First-principles data

nitrogen (N) [P6₃/mmc, No. 194]
functional: rev-vdW-DF2
remark: doubtful: two programs disagree under rev-vdW-DF2
average volume per atom: 22 Å³ per atom

CdCu₂PbS₂Se₂ [C2, No. 5], under +1.2% shear between [010] and [100]
functional: PET-MAD-S 1.6 (machine-learned potential)
strain energy: 0.300 meV atom⁻¹
shear stress τ: 0.325 GPa

CdMgSe₄Zn₂ [P-42m, No. 111]
functional: PBEsol
lowest zone-centre optic mode frequency (negative when imaginary): 51.69 cm⁻¹

Sr5CaAg4Zn2 [C2/m]
functional: BEEF-vdW
remark: doubtful: it includes the strain energy of another functional's geometry
ΔHf: -0.3 eV per atom

L12 MnNi₃ [Pm-3m, No. 221]
functional: rSCAN
D(E) averaged from about 0.2 eV below to about 0.2 eV above EF: 0.498 states/eV per atom
Fermi velocity averaged over the Fermi surface: 4.587 10⁵ m/s
electron spin polarization in an energy window around EF: -27.80 %
maximum spin magnetic moment on a single atom: 3.611 Bohr magnetons
observed: ordered moment 3.2 μB (for Mn, ordered alloy)

BiInO₂Y₆ [Fm-3m, No. 225]
functional: HSE06
lowest zone-centre optic mode frequency (negative when imaginary): 67.50 cm⁻¹

phosphorus pentaselenide (P₂Se₅) [Fdd2, No. 43]
functional: HISS
computed min. direct gap: 2.626 eV

GaAlPSb [Pmc21]
functional: r2SCAN
remark: without LO-TO splitting
highest phonon wavenumber at q = 0 (without LO–TO splitting): 431 cm⁻¹

Al₄CuSi [R-3m, No. 166]
functional: PBEsol
ΔHf: 0.0 eV per atom

B₄HfTi [P6/mmm, No. 191]
functional: AM05
ΔHf: -1.1 eV per atom

VTe2 [P63mc]
functional: rMS-RPBEl
D(E) averaged from about 0.2 eV below to about 0.2 eV above EF: 0.658 states/eV per atom
electron spin polarization in an energy window around EF: 70.07 %
maximum spin magnetic moment on a single atom: 1.588 Bohr magnetons

MgRu₂Sc₃ [P4/mmm, No. 123]
functional: AM05
average volume per atom: 18 Å³ per atom